Calculated properties

| Crystal | Space group | System | Method | Remark | Result |
|---|---|---|---|---|---|
| cobalt disilicide | Fm-3m | randomly distributed Ar_Co substitutional defects, defect-to-lattice-site ratio 2.9:100, corresponding to 9% of the cobalt positions | r2SCAN on PBEsol geometries | many defects may have changed form on relaxing | rough proportion of the projected density of states (PDOS) at the Fermi energy due to cobalt 73 %; rough proportion of the projected density of states (PDOS) at the Fermi energy due to silicon 26 %; rough proportion of the projected density of states (PDOS) at the Fermi energy due to argon 1 % |
| Ru | P63/mmc | in shear on (11-20) along [0001], other stresses relaxed | PBEsol | past the first instability in r2SCAN | shear component of the Cauchy stress at an imposed shear strain of 14% 21.5 GPa; shear component of the Cauchy stress at an imposed shear strain of 17.5% 22.5 GPa; shear component of the Cauchy stress at an imposed shear strain of 19.2% 21.9 GPa; shear component of the Cauchy stress at an imposed shear strain of 21% 20.4 GPa |
| the product complex of the gas-phase protolysis Ti(N(CH3)2)4 + H2O2 → Ti(N(CH3)2)3(OOH) + HN(CH3)2 | - | singlet | ωB97X-D3(BJ) | - | entropy difference ΔS vs. free reactants (298 K, 1 bar) -172.8 J/(mol K); d(N–H) of the additional bond between the reactants 1.63 Å; MBO of the extra N–H bond between the two reactants 0.15; Hirshfeld charge of the first reactant fragment 0.13 e |
| clean Ta(110) | - | ordered monolayer of the carboxylic acid C12H24O2 (R-COOH → RCOO* + ½ H2, R = undecyl), packing density 3.72 molecules/nm², 2 per supercell | r2SCAN+rVV10 on rev-vdW-DF2 geometries | this kind of calculation missed its lab check; such changes were mostly too negative; a carboxylate has bent over, and binds through its carbon too | work function change upon coating -1.45 eV |
| V_O in a-In2O3 | - | sample #6, 180 atoms | HISS + transition-state theory with r2SCAN prefactors | a learned potential made the glass; not checked against measurements; corrected for the glass's own relaxation | common logarithm of the pre-exponential diffusion constant D₀ in cm² s⁻¹, charge state +2, 100 to 400 °C -1.0 |
| thermal ALD of copper on Cu(111) with [CuCl]3 as the precursor, followed by HI and then H2 | - | doses: 10 Pa for 2 s then 100 Pa for 10 s then 100 Pa for 10 s, with 5 s purges | a mean-field microkinetic model on RPBE//rev-vdW-DF2 (worse than guessing on published processes) | this model missed its lab check; growth may be false or begin too cold, as the functionals may put it too far downhill; etching; etching may be this functional's error | net GPC (Cu, 400 °C) -260 atoms/nm² |
| zinc blende ZnO with Na on 4.17% of the cation sites and Al on 4.17% of the cation sites | - | stress-free, one quasi-random Zn44Na2Al2O48 cell | r2SCAN+rVV10 | not checked against measurements | energy relative to the wurtzite phase 27.2 meV per formula unit |
| In-Ga-Zn oxide (amorphous, 1:3:6 metal atomic ratio) | - | O atom (neighbours Ga at 1.80 Å (which has 4 O), Zn at 1.89 Å (4 O), Zn at 1.95 Å (4 O)), non-defective cell, melt-quench realization 8 | LAK ΔSCF on r2SCAN geometries | not checked against measurements; a learned potential made the glass | O 1s BE shift vs. mean O BE of the defect-free film -0.35 eV |
| first TS of aqueous H2O2-mediated Ga-P bond oxidation in the GaP model cluster Ga(OH)2(H2O)-PH2 | - | 4 further explicit waters, etchant at 1 mol/L, multistep oxidation; at this point: Ga-O forms and 2 H transfers | B3LYP-D4/C-PCM | - | gallium–phosphorus separation along the bond to the leaving group 2.334 Å; modulus of the imaginary frequency ωi 1024 cm^-1; d(Ga–O) of the forming bond 2.232 Å; attack angle relative to the bond to the leaving group 92 deg |
| rhombohedral dibismuth tritelluride | R-3m | Sn_Te center, site 6c, coordination Bi ×3, Te ×2, d_avg = 3.36 Å, μi = μi(pure element) | r2SCAN+rVV10 with HSE06 band edges | not checked against measurements | formation energy with the Fermi level at midgap 1.45 eV; equilibrium charge state for a mid-gap Fermi level -1 e |
| pristine (110) surface of rutile GeO2 | - | ordered monolayer of the carboxylic acid C5H10O2 (R-COOH → RCOO* + H*, R = butyl, H* on a surface anion), packing density 4.2 molecules/nm², 3 per supercell | rev-vdW-DF2 | this kind of calculation missed its lab check; sensitive to the slab's thickness; such changes were mostly too negative; protons moved, so the layer isn't quite the equation's product | work function shift ΔΦ on coating (vacuum-level step, excluding band bending) -2.53 eV |
| CH4 on non-crystalline Si3N4 with surface densities of 4.3 F and 4.3 NH per nm² | - | molecular adsorption, coverage 0.86 nm⁻² | RPBE-D3//r2SCAN+rVV10 | not checked against measurements; one small patch, and a learned potential made the glass; the surface is metastable, as it has a lower form | adsorbate binding energy Eb (more negative = stronger binding) -0.23 eV |
| 2H-phase WSe2 (P63/mmc) with 2.08% S-for-Se substitution (dopant concentration 6.7×10²⁰ cm⁻³) | - | periodically doped bulk layered solid, neutral dopants, cell held at the pristine r2SCAN+rVV10 size and shape, no spin-orbit interaction | HSE06 on r2SCAN+rVV10 geometries | not checked against measurements | zone-folding-corrected conduction-band group velocity relative to the undoped band's, at the Fermi level that one electron per dopant would give 0.99; spectral weight retained by the unfolded CB at the energy that one electron per dopant would fill it to 100 %; S contribution to the conduction band at the energy reached by filling it with one electron per dopant 0.4 %; fraction of the conduction band on the replaced host atom prior to doping, at the filling level for one electron per dopant 0.5 % |
| bare Mo(110) | - | surface Mo atom (bonded to 10 Mo, and to 2 C and Mo of the adsorbate; 0.2 Å above the adsorbate-free surface's top heavy atom; one of 3 alike) beside intact adsorbed Mo(C6H6)2, coverage 0.89 per nm² | RPBE ΔSCF on r2SCAN+rVV10 geometries | its lab check passed, but had no case like this; partly dissociated, with a bond stretched by over 18% | Mo 3d5/2 binding energy (referenced to the Fermi level, calibrated to one measured line) 227.97 eV; ΔBE(Mo 3d5/2) vs. the substrate peak 0.08 eV |
| amorphous In-Ga-Zn oxide (In:Ga:Zn = 5:1:3) | - | O atom (bonded to 2 In and 2 Zn at 1.93 to 2.28 Å), defect-free, quenched sample 5 | r2SCAN with semicore states | such values missed their lab check; a learned potential made the glass | ¹⁷O QCC (C_Q) 4.19 MHz |
| alpha-quartz SiO2 | P3221 | Zr on Si's site next to a vacancy of Si, net spin 1 μB at charge -1 and 0 μB at charge -2 | HSE06 | the same atoms are lower as another defect; it has rearranged away from the named sites; such energies were too low in their lab check | vertical photoluminescence energy for electron capture at charge -1 1.71 eV; vertical electron photoionization energy of the defect in charge state -2 5.10 eV; vertical luminescence energy for valence-band hole capture, initial defect charge -2 2.72 eV; vertical excitation energy from the VBM to the defect level, initial charge state -1 6.12 eV |